| Crystal | Symmetry | Case | Functional | Remark | Result |
|---|---|---|---|---|---|
| Hf2Ti2Mn3Ir | Pmmm | +1.6% biaxial strain in the (100) plane | DFT (PBEsol) | - | magnetic moment per atom 0.14 μB per atom |
| monoclinic FePd$_8$Cu$_2$ | No. 12 | +2% biaxial strain in (001), no Poisson relaxation | DFT (PBEsol) | - | mean NN distance 2.663 Å; shortest center-to-vertex distance in the Fe coordination polyhedron 2.675 Å; maximum first-shell Fe–neighbour separation r$_{max}$ 2.757 Å |
| rhombohedral In$_3$Se | No. 166 | - | MS1 | doubtful: it includes the strain energy of another functional's geometry | energy difference ΔE with respect to the Imm2 phase -28.01 meV/atom |
| BaCo2Si | P63/mmc | - | DFT-LDA | - | cell volume per atom 18.7 Å³ per atom |